DFT results

MS2 predicts that AlLaSe₂ (Cm) has a calculated bandgap of 0.59 eV.

HISS gives Bi₅InSr₂ (Cmmm) (remark: doubtful: it relaxed to a cell whose proportions differ from the given one's by over 8%) a DOS near EF (about ±0.2 eV) of 0.399 states/eV per atom.